DFT results

| compound | symmetry | system | method | H–S bond length at the defect [Å] |
|---|---|---|---|---|
| 2H-MoS<sub>2</sub> | P6<sub>3</sub>/mmc | rhenium-hydrogen pair (Re<sub>Mo</sub>–H<sub>i</sub>), 2H polytype, lattice fixed to experiment, defect charge 0, point group Cs | PBEsol | 1.433 |